| Compound | Space group | System | Theory | Result |
|---|---|---|---|---|
| Nb$_2$CN | P6$_3$/mmc, no. 194 | - | GGA-PBEsol | bulk modulus 323 GPa |
| Cu$_5$RuO$_4$ (copper ruthenium oxide) | P2/m, no. 10 | - | r²SCAN | formation enthalpy -0.5 eV/atom |
| Sr$_6$C (strontium carbide) | P$\bar{1}$, no. 2 | - | r²SCAN | mean atomic volume 48 Å^3/atom |
| Hf$_3$PtC$_2$ (hafnium platinum carbide) | C2/m, no. 12 | (010) face | r²SCAN | work function Φ 3.8 eV |
| BaGe$_2$VO$_6$ | C2/c, no. 15 | - | r²SCAN+U | mean atomic volume 14 Å^3/atom |
| Rb3Y2(AsO4)3 | C2/c | - | r²SCAN | calculated density 4.51 g/cm3; E$_{compound}$ − E$_{competing}$ phases 24 meV atom⁻¹; energy of cohesion 4.97 eV/atom |
| Ta-Al-Bi compound Ta$_3$Al$_3$Bi$_4$ | P4/mmm, no. 123 | - | r²SCAN+rVV10 | mean atomic volume 23 Å^3/atom |
| YReNSeF$_2$ | R$\bar{3}$m, no. 166 | - | r²SCAN+rVV10 | formation enthalpy -2.3 eV/atom |